At the PBEsol on HSE06 geometries level, Cr(Hf) in baddeleyite-type hafnium(IV) oxide (charge +2, spin 1, about C1 symmetry, nucleus: Hf with 7 O at 2.01 to 2.29 Å, 3.93 Å from the atom with the most spin) (remark: hardly checked against measurements for such a metal; a lower, rearranged state exists; not a gapped ground state in this method; the isotropic part lacks core polarization) shows an isotropic ¹⁷⁷Hf hyperfine coupling a of -6.80 MHz and an axial ¹⁷⁷Hf hyperfine coupling b (A∥ = a + 2b) of 0.05 MHz.